First-principles data

Task: estimate the r2SCAN result for Al₈SiO₁₄ (No. 26).
Answer: volume 11.3 Å³ per atom

Q: What does r2SCAN+rVV10 give for La₆BiS₄ (No. 63) (spin polarization neglected)?
A: The formation energy is -1.99 eV per atom.

Task: estimate the r2SCAN+rVV10 result for the (116) surface of In2AlP3 (I-4m2).
Answer: ionization potential 5.63 eV

Q: What does r2SCAN give for La3AlGe (Fmmm)?
A: The volume is 28.6 Å³ per atom.

Q: What does r2SCAN with independent particles and HSEsol's gap, at long wavelengths give for PbMg8Hg8Cd15Se32 (P-4) (gap: own, wavelength: 589, thickness: 500)?
A: The long-wave refractive index by independent particles is 2.53 and the long-wave birefringence by independent particles is 0.002.

Task: estimate the r2SCAN result for Ta₃Nb₁₃ (No. 38).
Answer: shear modulus 28 GPa and Young's modulus 79 GPa

Q: What does HSE06 give for La5V3O7S6 (Pmmn)?
A: The theoretical band gap is 0.00 eV.

Q: What does r2SCAN+rVV10 give for a (001)-oriented CrVO4-type InPO₄ surface?
A: The semilocal ionisation energy is 6.13 eV and the semilocal electron affinity is 2.79 eV.

Q: What does r2SCAN give for a (210)-oriented Zr₃Al₂N surface (No. 213)?
A: The surface energy is 1.97 J/m².

Q: What does r2SCAN give for BaIrGe₃ (No. 107)?
A: The bulk modulus is 90 GPa.

Task: estimate the r2SCAN result for AgZn3GaS5 (C2221).
Answer: density 4.37 g/cm³, energy above competing phases 19 meV/atom and cohesive energy 3.31 eV/atom

Task: estimate the r2SCAN+rVV10 result for defect chalcopyrite HgIn2Te4 (I-4).
Answer: shear modulus 15 GPa and Young's modulus 38 GPa